| Compound | Functional | Remark | Electronic reaction energy ΔEr [eV] | Gibbs free energy change at 200 °C for gaseous reactants and products each at 1 bar [eV] | Gibbs free energy change at 300 °C for gaseous reactants and products each at 1 bar [eV] | Gibbs free energy change at 400 °C for gaseous reactants and products each at 1 bar [eV] |
|---|---|---|---|---|---|---|
| ruthenium film growth reaction Ru(CO)₅(g) + 5 N₂O(g) → Ru(s) + 5 CO₂(g) + 5 N₂(g) | RPBE//rev-vdW-DF2 | this method missed its lab check, putting depositions too far uphill | -14.10 | -16.60 | -17.08 | -17.57 |